Formula & Symmetry & Case & Theory & Remark & Result \\
\hline
tetragonal MoTiN & I4$_1$md & - & PET-MAD-S 1.6 (machine-learned potential) & - & ΔE$_f$ -1.0 eV atom⁻¹ \\
monoclinic GeP & C2/m & - & PBE+D3(BJ) & - & avg. interlayer spacing 5.971 Å \\
NiNb2S5 & Cmcm & sheet, 1 layer & PBEsol & - & work function Φ 5.5 eV \\
trigonal Li$_2$ClBr (11$\bar{2}$0) & P3m1 & 4.0 Å slab & PBE & - & ionization energy 7.5 eV \\
tetragonal Sn$_3$Si & P$\bar{4}$m2 & - & PET-MAD-S 1.6 (machine-learned potential) & - & mean atomic volume 31 Å3/atom \\
trigonal SSeTeZn3 & P3m1, No. 156 & antimony on the selenium site (Sb_{Se}), 1 out of 4 & PBE & doubtful: the moment doesn't fit the electron count, so bands are partly filled on this k-mesh & total spin moment m$_s$ of the cell 0.548 μB; highest spin magnetic moment among all atomic sites 0.096 μB \\
orthorhombic Si$_3$C$_2$Ge (100) & Imm2 & 8.0 Å slab & PET-OMAD-S (machine-learned potential) & - & surface formation energy 1.6 J/m2 \\
NbSe$_2$ & - & point defect $\mathrm{V_{Nb}}^{0}$ in a sheet, 36-atom host supercell & PBE & - & near-Fermi-level density of states (DOS, window half-width ≈ 0.4 eV) 0.491 states/eV per atom \\
monoclinic NiCoSi$_2$ (001) & P2$_1$ & 13.3 Å slab & PBE & - & near-Fermi-level density of states (DOS, window half-width ≈ 0.2 eV) 0.475 states/eV per atom \\
As$_4$TeSe$_5$ & - & 2D sheet & RPBE+D3 & doubtful & electron affinity χ 3.6 eV \\
wurtzite GaN & - & point defect $\mathrm{V_{Ga}}^{0}$, in the nitrogen-rich limit, using a cell of 36 atoms & rSCAN & doubtful: it includes the strain energy of another functional's geometry & E$_{form}$ 6.6 eV \\
tetragonal SnZrBa$_2$O$_6$ & P4/mmm & point defect $\mathrm{N_{O}}$ (next to 2 Sn), 16.7% N-doped & mBJ & - & total spin moment m$_s$ of the cell 1 μB; highest spin magnetic moment among all atomic sites 0.727 μB \\
1T-HfS$_2$ & - & point defect $\mathrm{I_{S}}$, +1.6% biaxial strain in the (0001) plane, 1/18 doping & PET-MAD-S 1.6+D3(BJ) (machine-learned potential) & - & ΔE$_{sub}$ 0.6 eV \\
FeB-type HfSi (100) & - & 10.3 Å slab & r2SCAN & - & near-Fermi-level density of states (DOS, window half-width ≈ 0.2 eV) 0.481 states/eV per atom \\
orthorhombic TiHfN & Pmn2$_1$ & - & PBE & - & near-Fermi-level density of states (DOS, window half-width ≈ 0.2 eV) 0.450 states/eV per atom \\
tetragonal Sn$_3$Ga$_2$In & I$\bar{4}$m2 & - & LDA & doubtful: the cell and its end members may not have kept one structure & E$_{mix}$ (ref. GaSn and InSn, both I$\bar{4}$m2) 13.83 meV/atom \\